According to r²SCAN, the Σ85 (13 1 0)[001] symmetric tilt grain boundary in bcc Mo (remark: this method missed its lab check) has a grain boundary energy (γ_gb) of 1.29 J/m² and an excess volume per area, ΔV/A of 0.12 angstrom.

At the rev-vdW-DF2 level, a bilayer of H-WSTe (S-W-Te from the bottom) on WSe2 in AbA CaC stacking (sites lettered from the bottom, anions in capitals, strained to a common lattice) (remark: not checked against measurements; sensitive to the choice of valence shells) shows an energy difference ΔE with respect to the AbA BcB stacking order of 8.35 meV per unit cell and a spacing of the atomic planes bounding the van der Waals gap of 3.086 angstrom.

According to transition-state theory on ωB97M-V//r2SCAN+rVV10 with a CCSD(T) cluster correction, the reaction O-Si(SiCl3)Cl2* + H2O → O-Si(SiCl3)Cl(OH)* + HCl (co-reactant's ligand exchange; following O-H* + Si2Cl6 → O-Si(SiCl3)Cl2* + HCl; the grafted Si is bonded to one O of the surface; SiCl3 = trichlorosilyl) on α-cristobalite SiO2(101) with 4.9 single silanols per nm² (1.63 nm² cell) (remark: r2SCAN+rVV10 missed its lab check on barriers) has a log10(rate/s⁻¹) per free site from the gas at 1 Torr, 100 °C of 1.3, a log10(rate/s⁻¹) per free site from the gas at 1 Torr, 200 °C of 1.5, a log10(rate/s⁻¹) per free site from the gas at 1 Torr, 300 °C of 1.6, a log10(rate/s⁻¹) per free site from the gas at 1 Torr, 400 °C of 1.7, a log10 of the surface reaction rate constant in s⁻¹, starting from the adsorbed state, at 100 °C of 4.6 and a log10 of the surface reaction rate constant in s⁻¹, starting from the adsorbed state, at 200 °C of 6.2.

According to r2SCAN + T-matrix and Boltzmann transport, interstitial Mg in wurtzite GaN (P63mc) (charge +2, no free-carrier scattering, 1e20 defects/cm³, averaged over directions) (remark: this method missed its lab check on dopants that give free carriers; the defect's scattering is probably a little low) has a κ_L (300 K, massless defect, IFC perturbation only) of 124 W/mK.

At the r2SCAN+rVV10//rev-vdW-DF2 level, Ru(acac)2(CO)2 adsorbed on Al-terminated RuAl(100) (acac: acetylacetonate) (remark: the same calculation in rev-vdW-DF2 missed its lab check) shows an energy of adsorption (negative = exothermic) of -3.89 eV and a formation energy relative to Ru(s), CH4(g), H2O(g) and H2(g) of 12.30 eV.

According to r2SCAN+rVV10, acetylacetone (enol) adsorbed on Si(100)-(2×1), with one F on each dimer atom (intact molecule, surface coverage 0.85 nm^-2) (remark: not checked against measurements) has an adsorption energy, defined as E(adsorbate/surface) − E(surface) − E(free adsorbate) of -0.77 eV.

At the r2SCAN-D4//ωB97X-D3(BJ) level, the gas-phase dissociative electron attachment e⁻ + Ti(C5Me5)(OMe)3 → Ti(OMe)3 + C5Me5⁻ (remark: not checked against measurements) shows a thermodynamic threshold energy at 0 K of 1.81 eV.

At the LDA on r2SCAN+rVV10 geometries level, a (111) slab in vacuum with 5 cation layers cleaved from bulk cubic ZrO2 (space group P-43m) (surface loading of 1 HF for every 45 Å² of each face) (remark: not checked against measurements; the film left that phase as it relaxed, and what it became depends on the search; the bare film was held to its symmetry) shows an average adsorption energy E_ads per HF molecule, referenced to the clean slab (negative if favourable) of -2.508 eV.